{"compound": "TiC", "space_group": "Fm-3m, no. 225", "system": "interstitial O (O_i) diffusion, at rest O takes a site of C and pushes that atom out, under 1 bar each of H2O and H2, as if the solution stayed dilute and no compound formed", "method": "r²SCAN + harmonic transition-state theory", "remark": "not checked against measurements; a lower path may have been missed", "log10 P (permeability in atoms/m/s, T = 100 °C)": -53.8, "log10 P (permeability in atoms/m/s, T = 400 °C)": -21.0, "log10 P (permeability in atoms/m/s, T = 800 °C)": -5.6}
{"compound": "RuTi", "space_group": "Pm-3m, no. 221", "system": "interstitial N (N_i) diffusion, under 1 bar each of NH3 and H2, as if the solution stayed dilute and no compound formed", "method": "r²SCAN + harmonic transition-state theory", "remark": "not checked against measurements; beyond the dilute limit, so only a formal value", "log10 P (permeability in atoms/m/s, T = 400 °C)": 5.3, "log10 P (permeability in atoms/m/s, T = 800 °C)": 12.4}